tetragonal NiAu2Zn (space group I-4m2, No. 119) by HSEsol -> cell volume per atom 14 A^3/atom
trigonal Zr4TiHfN6 (space group P3m1, No. 156) by r²SCAN -> N(E) within ~0.4 eV of E_F 0.323 states/eV per atom
rhombohedral ordered SrTe0.25Se0.75 (space group R-3m, No. 166), in the unit cell of Ba4TeSe3 by RS-DDH -> calculated minimum direct band gap 3.122 eV
rhombohedral Hg7S2Te5 (space group R3m, No. 160) by GGA-PBEsol -> G_VRH 13.49 GPa, Young's modulus (Voigt–Reuss–Hill average) 36.76 GPa, C11 66.68 GPa, C12 34.26 GPa, C13 31.25 GPa, C33 75.21 GPa
cubic Zr2CrAu (space group Fm-3m, No. 225) by HSE (remark: doubtful: a missing or small moment may come from starting with too little spin, or none) -> C44 40.27 GPa
MgGaAlSeSTe2 (space group P1), +0.5% biaxial strain in the (010) plane by HISS -> calculated minimum direct band gap 3.151 eV
tetragonal Zr2PdAg3In2 (space group P-4m2, No. 115) by LDA (remark: doubtful: it includes the strain energy of another functional's geometry) -> ΔH_f -0.4 eV atom⁻¹
trigonal InBiCl6 (space group P312, No. 149) by vdW-DF -> calculated minimum direct band gap 3.102 eV
triclinic HfSe2Cl2 (space group P-1, No. 2) by rVV10 -> calculated minimum direct band gap 1.356 eV
tetragonal MgCuZnCdSe4 (space group I-4, No. 82) by GAM -> N(E) within ~0.2 eV of E_F 0.818 states/eV per atom
CuPN2 (space group I-42d), -2.4% biaxial strain in the (110) plane by r2SCAN+D3(BJ) -> static ε_r 10
tetragonal V2Pt3Zn (space group P4/mmm, No. 123), uniaxial [001] strain of +1.5%, laterally clamped by LDA -> N(E) within ~0.2 eV of E_F 0.589 states/eV per atom, elastic strain energy 3.481 meV per atom, uniaxial stress (+ tensile, − compressive) 5.524 GPa